RPBE run on In diffusion along the (11-22)[1-100] symmetric tilt grain boundary in hcp Ru (remark: the same calculation in r2SCAN missed its lab check) finished: segregation energy from the Ru lattice interior, most stable bulk site as reference (negative = stable segregation) = -0.57 eV
r2SCAN meta-GGA run on Ti diffusion along the coincidence interface of Ru(0001) with Al-terminated α-Al2O3(0001), matched at 3:1 surface cells, rotated by 30°, Al2O3 strained by -1.6% and -1.6% (remark: this method missed its lab check; an idealized interface; the cell's two interfaces act on each other across the thin layer) finished: segregation energy from the Ru lattice interior, most stable bulk site as reference (negative = stable segregation) = -1.36 eV
RPBE run on H diffusion along the coincidence interface of Ru(0001) with O-terminated α-quartz SiO2(0001), matched at 13:4 surface cells, rotated by 13.9°, SiO2 strained by -0.9% and -0.9% (remark: the same calculation in r2SCAN missed its lab check; an idealized interface; metastable, as the host can rebuild around the defect; some host atoms leave their sites in the lowest form; includes a shift of the silica, which depends on the coverage) finished: segregation energy from the Ru lattice interior, most stable bulk site as reference (negative = stable segregation) = -1.21 eV
DFT (PBEsol) run on Cu diffusion along the coincidence interface of Ru(0001) with N-terminated WC-type TaN(0001), matched at 16:13 surface cells, rotated by 13.9°, TaN strained by 2.2% and 2.2% (remark: the same calculation in r2SCAN missed its lab check; an idealized interface; not relaxed in its magnetic state) finished: segregation energy from the Ru lattice interior, most stable bulk site as reference (negative = stable segregation) = -0.86 eV